Calculated properties

crystalline Ti3TaC4 in contact with Al2O3, with 4.5 O/nm² at the interface
functional: DFT-r2SCAN
remark: a learned potential made the glass
work function of the parted electrode: 4.806 eV

Ti2GaN(10-10) [P63/mmc] on BaSiF6(11-20) [R-3m]
functional: r²SCAN+rVV10
remark: this method failed a lab check: work of separation
work of separation: 0.31 J/m²

Ni on H-terminated diamond(001)
functional: r²SCAN with HSE06 band edges
remark: this method failed its lab check
electron barrier: 4.85 eV
hole barrier: 0.45 eV

amorphous Ta0.9Al0.1O2.4 on 4H-SiC
functional: dielectric-dependent PBE0
remark: a learned potential made the glass
theoretical insulator gap: 5.747 eV

PtZn in contact with HfO2
functional: DFT-r2SCAN
remark: a learned potential made the glass; this method failed a lab check: effective work function on HfO₂
effective work function: 4.266 eV

SnSe2(0001) [P-3m1] on KMgF3(100) [Pm-3m]
functional: r²SCAN+rVV10
work of separation: 0.25 J/m²
shortest distance across: 3.16 Å
interface dipole: 0.06 eV

Pd2Ga/GaN(0001) metal-semiconductor junction
functional: r²SCAN with HSE06 band edges
remark: this method failed its lab check
electron barrier: 0.99 eV
hole barrier: 2.16 eV

TiSi/AlGaSb2(110) metal-semiconductor junction
functional: r²SCAN with HSE06 band edges
remark: this method failed a lab check: a barrier's change between two contacts on one III–V crystal; this method failed a lab check: a barrier's change between two nitrides or other such compounds on Si or Ge
electron barrier: 0.49 eV
hole barrier: 0.35 eV